DFT results

## amorphous In2O3, In atom (bonded to 5 O; 3.41 Å from the defect) at interstitial H (charge +1; as a hydroxyl; nearest metals In at 2.6 Å, In at 2.7 Å, In at 2.8 Å, In at 2.9 Å and In at 3.1 Å)
LAK on r2SCAN geometries results
remark: such values missed their lab check, which had only other elements; a learned potential made the glass
¹¹⁵In nuclear quadrupole coupling constant (C_Q): -140 MHz

## amorphous In-Ga oxide (In:Ga = 3:1), In atom (bonded to 6 O; 3.04 Å from the defect) at interstitial H (charge +1; as a hydroxyl; nearest metals In at 2.5 Å, In at 2.7 Å, In at 2.7 Å, In at 2.9 Å and In at 3.0 Å)
r2SCAN meta-GGA results
remark: such values missed their lab check, which had only other elements; a learned potential made the glass; includes a lasting rearrangement of the glass
¹¹⁵In nuclear quadrupole coupling constant (C_Q): -92 MHz
EFG asymmetry parameter η: 0.77

## a-InGaZnO4 (low density, 5.24 g/cc), In atom (bonded to 6 O; 2.63 Å from the defect) at interstitial H (charge +1; as a hydroxyl; nearest metals In at 2.4 Å, In at 2.6 Å, Ga at 2.9 Å, Ga at 3.0 Å and Zn at 3.2 Å)
LAK on r2SCAN geometries results
remark: such values missed their lab check, which had only other elements; a learned potential made the glass
¹¹⁵In nuclear quadrupole coupling constant (C_Q): -244 MHz

## amorphous 10:1:1 indium-gallium-zinc oxide, In atom (bonded to 7 O at 2.16 to 2.42 Å), defect-free, quenched sample 2
HSE06 on r2SCAN geometries results
remark: such values missed their lab check, which had only other elements; a learned potential made the glass
¹¹⁵In nuclear quadrupole coupling constant (C_Q): -138 MHz

## amorphous 4:2:3 indium-gallium-zinc oxide, In atom (neighbours O at 2.11, 2.11, 2.20, 2.21 and 2.53 Å; H at 1.79 Å; nearest metal Ga at 3.32 Å; 1.79 Å from the defect) at an O vacancy holding one H (charge -1; as H on metal; the missing O was bonded to 3 In; nearest metals In at 1.7 Å, In at 2.1 Å, In at 2.3 Å, Ga at 3.0 Å and Zn at 3.1 Å)
LAK on r2SCAN geometries results
remark: such values missed their lab check, which had only other elements; a learned potential made the glass; it may ionize in a larger cell; metals trap two of the electrons, and in HSE06 such forms are almost never as stable as charge +1
¹¹⁵In nuclear quadrupole coupling constant (C_Q): 301 MHz
EFG asymmetry parameter η: 0.70

## amorphous 2:2:1 indium-gallium-zinc oxide, In atom (bonded to 4 O at 2.02 to 2.12 Å), defect-free, quenched sample 4
r2SCAN with semicore states results
remark: such values missed their lab check, which had only other elements; a learned potential made the glass
¹¹⁵In nuclear quadrupole coupling constant (C_Q): 264 MHz

## amorphous In-Ga-Zn oxide (In:Ga:Zn = 4:1:1), In atom (bonded to 5 O and 1 H; to 6 O without the defect; 1.97 Å from the defect) at an O vacancy holding one H (charge -1; as H on metal; the missing O was bonded to 4 In; nearest metals Ga at 1.7 Å, In at 1.7 Å, In at 1.8 Å, In at 3.2 Å and Zn at 3.6 Å)
LAK on r2SCAN geometries results
remark: such values missed their lab check, which had only other elements; a learned potential made the glass; it may ionize in a larger cell; metals trap two of the electrons, and in HSE06 such forms are almost never as stable as charge +1
¹¹⁵In nuclear quadrupole coupling constant (C_Q): -185 MHz

## amorphous In-Ga-Zn oxide (In:Ga:Zn = 2:1:3), In atom (bonded to 6 O; 3.48 Å from the defect) at an O vacancy holding two H (charge 0; as two H on metals; the missing O was bonded to 1 In and 2 Zn; nearest metals Zn at 2.2 Å, In at 2.2 Å, Zn at 2.4 Å, In at 2.9 Å and Zn at 3.2 Å)
r2SCAN meta-GGA results
remark: such values missed their lab check, which had only other elements; a learned potential made the glass
¹¹⁵In nuclear quadrupole coupling constant (C_Q): -87 MHz
EFG asymmetry parameter η: 0.27

## amorphous 3:1:1 indium-gallium-zinc oxide, In atom (bonded to 5 O; 2.69 Å from the defect) at interstitial H (charge -1; as H on metal; nearest metals In at 1.9 Å, In at 2.0 Å, In at 2.7 Å, Zn at 2.9 Å and In at 3.2 Å)
HSE06 on r2SCAN geometries results
remark: such values missed their lab check, which had only other elements; a learned potential made the glass; usually not the lowest form at this charge; includes a lasting rearrangement of the glass
¹¹⁵In nuclear quadrupole coupling constant (C_Q): 228 MHz

## amorphous In-Ga-Zn oxide (In:Ga:Zn = 3:2:1), In atom (bonded to 6 O at 2.12 to 2.37 Å), defect-free, quenched sample 1
LAK on r2SCAN geometries results
remark: such values missed their lab check, which had only other elements; a learned potential made the glass
¹¹⁵In nuclear quadrupole coupling constant (C_Q): 283 MHz

## amorphous In-Zn-O with In:Zn = 1:3, In atom (bonded to 5 O; to 6 O without the defect; 2.57 Å from the defect) at interstitial H (charge -1; as a hydroxyl; nearest metals Zn at 2.2 Å, In at 2.4 Å, Zn at 2.5 Å, In at 2.6 Å and Zn at 2.6 Å)
LAK on r2SCAN geometries results
remark: such values missed their lab check, which had only other elements; a learned potential made the glass; it may ionize in a larger cell; metals trap two of the electrons, and in HSE06 such forms are almost never as stable as charge +1; includes a lasting rearrangement of the glass
¹¹⁵In nuclear quadrupole coupling constant (C_Q): -165 MHz

## amorphous 5:1:6 indium-gallium-zinc oxide, In atom (bonded to 5 O; 3.13 Å from the defect) at interstitial H (charge +1; as a hydroxyl; nearest metals Zn at 2.5 Å, In at 2.6 Å, In at 2.7 Å, In at 3.1 Å and Ga at 3.2 Å)
HSE06 on r2SCAN geometries results
remark: such values missed their lab check, which had only other elements; a learned potential made the glass
¹¹⁵In nuclear quadrupole coupling constant (C_Q): 155 MHz